hybrid DFT (HSE06) gives molybdenum substituting for silicon in 3C-silicon carbide (lowest-energy configuration for each charge state) (remark: not checked against measurements) a transition level above the valence band top at a hydrostatic volume change of -1.5% (+1/0) of 1.307 eV, a transition level above the valence band top at a hydrostatic volume change of +1.5% (+1/0) of 1.237 eV, a transition level above the valence band top at -2% biaxial strain in the (001) plane in the most favourable orientation (+1/0) of 1.324 eV, a transition level above the valence band top at +2% biaxial strain in the (001) plane in the most favourable orientation (+1/0) of 1.115 eV, a transition level above the valence band top at -1% strain under uniaxial stress along [110] in the most favourable orientation (+1/0) of 1.239 eV and a transition level above the valence band top at +1% strain under uniaxial stress along [110] in the most favourable orientation (+1/0) of 1.227 eV.